Simulation summary

compound	symmetry	case	theory	remark	result
OH-terminated α-cristobalite SiO$_2$(101) with 4.9 single Si-OH groups per nm²	-	band of the Si-O stretch of O bonded to Hf and Si (mixed with the Hf-O stretch of O bonded to Hf and Si; one mode per cell) at the reacting site before the step O-HfCl3* + iPrOH → O-HfCl2(OiPr)* + HCl (earlier: HfCl4 binds at O-H and loses Cl as HCl), cell covering 1.6 square nanometres	rev-vdW-DF2	such values missed their lab check in r2SCAN+rVV10	harmonic frequency 998 cm^-1
non-crystalline Al$_2$O$_3$ confined between the (001) faces of two TiN electrodes	-	N on O's site (2.1 Å into the amorphous Al2O3 from the electrode's outer plane; nearest its centre are N at 0.0 Å, Al at 1.8 Å and Al at 1.9 Å) in a stack	PBEsol on r2SCAN geometries	atoms' shifts narrowly missed their lab check; one small model of the interface; the stack has a lower, rebuilt form	average initial-state N 1s BE shift due to the defect for 2 atoms 2.8 Å from its center -0.07 eV; defect-induced initial-state O 1s binding-energy shift for one atom 3.0 Å from the defect center (lower-valued of 2 site types at that distance) -0.23 eV; defect-induced initial-state O 1s binding-energy shift for one atom 3.0 Å from the defect center (higher-valued of 2 site types at that distance) -0.15 eV; initial-state O 1s binding energy shift due to the defect, for a single atom 3.1 Å from the defect centre -0.08 eV; average initial-state N 1s BE shift due to the defect for 2 atoms 3.1 Å from its center -0.04 eV; initial-state Al 2p binding energy shift due to the defect, for a single atom 3.3 Å from the defect centre -0.23 eV
Ti-site co-substituted α-PbO$_2$-type TiO$_2$ (4 Zn + 8 Sb, 12-f.u. cell)	-	lowest in energy of the arrangements tried, cell shape and volume relaxed	DFT-LDA	the same calculation in r2SCAN+rVV10 missed its lab check; these methods wrongly put other TiO2 phases below rutile; the α-PbO2-type cell's phonons weren't tested	relative energy (rutile = 0) 155.6 meV per formula unit
HfZrO4	Pc	Sr on Hf's site next to a vacancy of O, polar orthorhombic phase, Hf and Zr in alternate (001) planes, charge -2, on the O site with 2 Hf at 2.04 to 2.13 Å and 1 Zr at 2.17 Å, atom: O with 2 Zr at 2.08 to 2.22 Å, 1 Hf at 2.12 Å and 1 Sr at 2.52 Å, 2.5 Å from the defect	r2SCAN meta-GGA	the vacancy's electrons may be shared out unevenly	QTAIM atomic charge of O in the ground state -1.34 e; shift in the QTAIM atomic charge of O from its value in the defect-free crystal 0.00 e